Calculations on a neutral O vacancy in Cu3InO6 (Cmmm) (O-rich) with r2SCAN yield a formation energy of 1.0 eV.
Calculations on a neutral In vacancy in Sc2InN (Cmcm) (In-rich) with r2SCAN yield a formation energy of 1.5 eV.
Calculations on a neutral Ag vacancy in Ag1 Ga2 Li1 S4 (I-4) (Ag-rich) with r2SCAN+rVV10 yield a formation energy of 1.4 eV.
Calculations on a neutral O vacancy in Cs2 Hf2 O5 (C2/m) (O-rich) with r2SCAN yield a formation energy of 6.0 eV.
Calculations on a neutral Zn vacancy in Ce1 Ni4 Zn1 (P-6m2) (Zn-rich) with r2SCAN yield a formation energy of 1.0 eV.
With r2SCAN, we obtain for a neutral Ni vacancy in ZrNiIr (P63/mmc) (Ni-rich) a formation energy of -0.1 eV.
Calculations on a neutral La vacancy in LaPdTl (P-62m) (La-rich) with r2SCAN yield a formation energy of 3.2 eV.
Calculations on a neutral Al vacancy in Al3 La1 Pt2 (P6/mmm) (Al-rich) with r2SCAN yield a formation energy of 2.1 eV.
With r2SCAN, we obtain for a neutral Fe vacancy in L12 Fe3Ga (Fe-rich) a formation energy of 1.7 eV.
Calculations on a neutral Mn vacancy in Al13 Mn2 (P-1) (Mn-rich) with r2SCAN yield a formation energy of 1.7 eV.
Calculations on a neutral C vacancy in C6 Hf5 Zr1 (C2/m) (C-rich) with r2SCAN yield a formation energy of 1.3 eV.
With r2SCANh, we obtain for a neutral Br vacancy in Sr2AsBr (R-3m) (Br-rich) a formation energy of 4.4 eV.
With r2SCAN, we obtain for a neutral Mo vacancy in distorted rutile MoO2 (Mo-rich) a formation energy of 3.8 eV.
With r2SCAN, we obtain for a neutral Ni vacancy in In1 Nd1 Ni2 (Pmma) (Ni-rich) a formation energy of 0.7 eV.
Calculations on a neutral Mg vacancy in Mg2 Rh1 Si2 (C2/m) (Mg-rich) with r2SCAN yield a formation energy of 1.8 eV.
Calculations on a neutral Se vacancy in Ge1 Rb2 Se3 (C2/m) (Se-rich) with r2SCAN+rVV10 yield a formation energy of 1.5 eV.